Within r²SCAN, a Zn atom (neighbours O at 1.99, 2.03, 2.06 and 2.08 Å; H at 1.73 Å; nearest metal In at 2.93 Å; 1.73 Å from the defect) at an O vacancy with one H 2.7 Å away (charge -1; as H on metal; the missing O was bonded to 1 In and 2 Zn; the metals nearest to the vacant site are Zn at 1.2 Å, Zn at 1.8 Å, In at 2.3 Å, Ga at 2.9 Å and Ga at 2.9 Å) in amorphous InGaZnO4 (remark: not checked against measurements; a learned potential made the glass; metals trap two of the electrons, and in HSE06 such forms are almost never as stable as charge +1; without the cell's charged background, about 0.2 eV higher per unit of positive charge; with the core hole its sign may differ) is found to have a Zn 1s binding energy shift without final-state effects, relative to the Zn average in the defect-free film of 0.13 eV and an initial-state zinc 1s core-electron binding energy minus that of the same atom without the defect of 0.02 eV. Within rev-vdW-DF2//r²SCAN+rVV10, the etch step (*N)2(*NH)SiF + HCl(g) → (*N)(*NH)SiClF + *NH (HCl breaking the Si-N back bond (to *N)) on β-Si3N4(0001) with surface densities of 6.0 NH2/nm² and 6.0 NH/nm² (1.50 nm² slab cell) (remark: not checked against measurements) is found to have a ΔE_rxn (separated reactants → product) of 1.25 eV and a reaction energy ΔE = E(product) − E(separated reactants), most favorable site found of 0.56 eV. Pd(i) in alpha-gallium oxide was studied in HSE06 (remark: a further charge may be stable; a lower state may be missing; the guest may have taken a host atom's site; this method missed its lab check), where its highest thermodynamically stable charge state equals 4 e. Within r²SCAN, a (100)-oriented surface of ZnTe (zinc telluride) (F-43m) (Te site 0.10 Å under the highest surface atom, stepped slab, 18.3 Å thick, 6.12 × 6.12 Å² cell) (remark: the clean faces are a reconstruction, which may need heat to form; may depend on the slab's thickness) is found to have a Bader effective charge Q of -0.51 e and a shortest Te-Zn interatomic distance of 2.438 Å. Li migration by the vacancy mechanism in Ni2Si (Pnma) (on Ni's site, paired with a vacancy of Ni, axes b < a < c) was studied in r²SCAN (remark: not checked against measurements; activation energies built on it missed their lab check), where its migration barrier Em (∥ [010]) equals 1.41 eV, its upper limit of the migration energy within the (001) plane equals 1.46 eV, its upper bound on the migration barrier for three-dimensional diffusion equals 1.63 eV and its maximum saddle-point energy of the dopant-moving jumps, with the lowest dopant–vacancy pair as zero equals 1.34 eV. Within r²SCAN+rVV10, a vacuum-separated HfO2 (010) slab containing 6 cation planes and constructed from the non-centrosymmetric orthorhombic structure (space group Pca2_1) (polar axis c, 2×1 cell, bare, doped with 1 La for Hf and 1 interstitial H per 53 Å² cell, dopants in the outermost cation layer at the face with the higher vacuum level before doping) (remark: this method missed its lab check) is found to have an energy of segregation from the slab's innermost layers (negative when energetically favourable) of -2.139 eV per La. Within r²SCAN, TaC (tantalum carbide) (Fm-3m) (under (111)[11-2] shear, all other stress components relaxed) is found to have a lowest Christoffel eigenvalue ρv² over all propagation directions at 10.5% shear strain of 159.1 GPa. The H(i)-Al(Si) associate in zircon (ZrSiO4) (charge +1, spin 1/2, about C1 symmetry, nucleus: O with 1 Si at 1.64 Å and 2 Zr at 2.19 to 2.32 Å, 2.79 Å from the atom with the most spin) was studied in DD-PBE0 on HSE06 geometries, where its a_iso(¹⁷O) equals -4.04 MHz, its ¹⁷O dipolar hyperfine coupling T (A∥ = a_iso + 2T) equals -4.06 MHz, its ¹⁷O NQCC equals -2.33 MHz and its net unpaired spin inside the atomic Voronoi polyhedron equals 0.021 electrons. Within r²SCAN with HSE06 band edges, interstitial Co in hexagonal La2O3 (P-3m1) (remark: a lower state may be missing; such peaks were too low in GaN) is found to have an emission maximum assuming radiative electron capture by a center of charge +2 of 2.21 eV. Hf(NMe2)4 adsorbed on bare Nb(110) (coverage 0.81 per nm², intact) was studied in r²SCAN+rVV10, where its surface deformation energy equals 0.53 eV, its adsorbate distortion energy equals 1.52 eV, its interaction energy between the distorted adsorbate and distorted surface equals -5.21 eV and its E_ads,nl (nonlocal dispersion part of the adsorption energy) equals -1.20 eV. An N atom (bonded to 1 Si at 1.68 Å and 3 Ga at 2.05 to 2.07 Å; bonded to the added Si; 1.4 Å into the GaN from the interface at the Ga face (0001) of GaN) at a Ga dangling bond (backed by three N) with Si in place of the Ga (charge +2; 1.3 Å into the GaN from the interface at the Ga face (0001) of GaN) in a stack of SiO2/GaN stack with interfaces on the polar GaN faces was studied in r²SCAN ΔSCF on HSE06 geometries (remark: atoms' shifts narrowly missed their lab check; one small model of the interface), where its N 1s core-level shift relative to the mean binding energy inside defect-free GaN equals 1.46 eV. Within HISS, Se(C) in cubic diamond (carbon) (total spin moment of 1 μB in the -1 charge state and 0 μB in the -2 charge state, with a metastable structure in the -1 charge state) (remark: such values missed their lab check) is found to have a photoluminescence linewidth at 0 K for recombination of a valence-band hole with the defect in charge state -2 of 0.21 eV. Within PBEsol on r²SCAN+rVV10 geometries, the short-circuited CoSi2/o-Hf0.5Zr0.5O2/CoSi2 heterostructure (polar Pca2_1 phase, Si-terminated electrodes, all layers (001)-oriented) (8 cation planes thick, ordered alloy, fluorite-type CoSi2 strained to fit the film, abrupt single-domain model, polarization counted from cubic fluorite, with 1/2 O removed and 1/2 N added for each outermost cation at its top interface, polarized away from the top interface) (remark: not checked against measurements; the electrode is strained by up to 5.1%) is found to have a Φn(top interface) − Φn(stoichiometric top interface) of -0.02 eV. The Y(Al)-F(O) associate in alpha-alumina (lowest formation energy configuration for each q) was studied in r²SCAN (remark: not checked against measurements), where its relaxation volume for q = -1, EF at the VBM equals 18.6 Å3, its relaxation volume in charge state -1 with the Fermi level at the conduction band minimum equals 10.7 Å3, its ∂E^f/∂ε_biax, (001) plane, tensile ε > 0, q = -1, EF = VBM equals -726 meV/%, its minimum ∂E_form/∂ε over orientations, uniaxial tension along [100] with lateral relaxation, charge state -1, Fermi level at Ev equals -296 meV/% and its maximum strain derivative of the defect formation energy over orientations, uniaxial tension along [100], charge state -1, Fermi level at the VBM equals -190 meV/%. An isolated 1.12 nm thick (110) slab of Mo3Si (trimolybdenum silicide) (Pm-3n) (13 atomic layers, Si-terminated on both sides, T = 300 K, transport along [001]) was studied in r²SCAN (remark: not checked against measurements), where its ballistic Landauer conductance per width equals 8.35 G₀/nm, its ballistic conductance per unit area equals 0.576 ×10¹⁵ S/m², its bulk-normalized ballistic conductance per area equals 0.698 and its σ/σ_bulk in the constant relaxation time approximation with τ = τ_bulk equals 0.490. The reaction Ba* + 2 F* + 2 Ga(NMe2)3(g) → Ba vacancy + Ba(NMe2)2(g) + 2 GaF(NMe2)2(g) at a top Ba atom (originally bonded to 7 F) on (111)-oriented BaF2 surface (1.48 nm² slab cell) was studied in rev-vdW-DF2//r²SCAN+rVV10 (remark: r2SCAN+rVV10 missed its lab check on which materials etch), where its total reaction energy per atom removed equals 7.42 eV. Within r²SCAN, an O atom (bonded to 1 In and 2 Ga; 3.38 Å from the defect) at interstitial H (charge -1; as a hydroxyl; nearest metals Ga at 2.4 Å, Ga at 2.4 Å, Ga at 2.5 Å, In at 2.6 Å and Ga at 2.8 Å) in amorphous In-Ga-Zn-O (In:Ga:Zn = 1:4:1) (remark: such values missed their lab check; a learned potential made the glass; metals trap two of the electrons, and in HSE06 such forms are almost never as stable as charge +1; includes a lasting rearrangement of the glass) is found to have an electric quadrupole coupling constant C_Q of the O-17 nucleus of 5.51 MHz and a ηQ of 0.32. An O atom (neighbours Ga at 1.87 Å (which has 4 O), Ga at 1.88 Å (5 O), Ga at 1.89 Å (4 O); 2.45 Å from the defect) at an O vacancy (charge 0; the missing O was bonded to 2 Ga and 1 Zn; nearest metals Ga at 1.3 Å, Zn at 1.8 Å, Ga at 2.4 Å, Ga at 2.9 Å and Zn at 3.5 Å) in amorphous Ga-Zn-O with Ga:Zn = 5:1 (spectral broadening 1 eV, measured ZnO peak used as the energy calibration standard) was studied in LAK with a full core hole on r²SCAN geometries (remark: not checked against measurements; a learned potential made the glass), where its cross section at the 1st of 2 maxima in the O K-edge NEXAFS spectrum equals 1.35 Mb and its O K-edge XANES peak height (absolute cross section, 2nd of 2 peaks) equals 0.76 Mb. Within HSE06, Cl(Se) in 2H-tungsten diselenide (spin-polarized, total moment 0 μB at charge state +1 and 1 μB at charge state 0) (remark: from an extrapolated curve; such values missed their lab check) is found to have a Franck–Condon shift dFC in charge state 0, from the geometry of charge state +1 of 0.21 eV and a dimensionless Huang–Rhys coupling constant S for the defect relaxing in charge state 0 from its charge +1 geometry of 14. Within PBEsol + non-self-consistent spin-orbit coupling on rescaled r²SCAN geometries, a free-standing 0.48 nm diameter [110] nanowire of OsSi (Pm-3m) (6 atoms per repeat, as Os3Si3, 300 K, current along the wire) (remark: not checked against measurements; partly reconstructed from the ideal cut; very sensitive to the Fermi level) is found to have a ballistic Landauer conductance of 1.36 G₀, a ballistic conductance per unit area of 0.576 ×10¹⁵ S/m², a bulk-normalized ballistic conductance per area of 1.68 and a σ/σ_bulk in the constant relaxation time approximation with τ = τ_bulk of 0.352. gaseous Hf(NMe2)3(SMe)⁺ (doublet, cation of: tris(dimethylamido)(methanethiolato)hafnium) was studied in ωB97X-D3(BJ), where its highest dimethylamido-group spin population (Hirshfeld) equals 0.92 and its Hirshfeld spin population on the thiomethoxide ligand equals 0.01. An O atom (bonded to 4 In; 3.67 Å from the defect) at interstitial H (charge -1; as a hydroxyl; nearest metals Ga at 2.5 Å, In at 2.5 Å, In at 2.9 Å, In at 2.9 Å and Ga at 2.9 Å) in amorphous In-Ga-O with In:Ga = 2:1 was studied in r²SCAN (remark: such values missed their lab check; a learned potential made the glass; metals trap two of the electrons, and in HSE06 such forms are almost never as stable as charge +1; includes a lasting rearrangement of the glass), where its electric quadrupole coupling constant C_Q of the O-17 nucleus equals 2.35 MHz and its ηQ equals 0.80. the aqueous-phase F⁻ attack that cleaves the Si–N bond of the SiN_x model cluster Si(OH)3-NHSiH3 (associative pathway, 4 additional explicit waters, etchant concentration 1 mol/L) was studied in ωB97M-V/C-PCM//B3LYP-D4 (remark: this method missed its lab check), where its free energy of the product complex with respect to the isolated reactants at 25 °C equals -12.4 kJ/mol. the reaction Ni(EtCp)2* + H* → Ni(EtCp)* + EtCpH* on Al-terminated Ni2Al3(10-11) (EtCpH: 1-ethylcyclopentadiene) was studied in RPBE//rev-vdW-DF2 (remark: the path may rise further; only an estimate, as no saddle converged), where its barrier height from the separately adsorbed reactants equals 1.18 eV.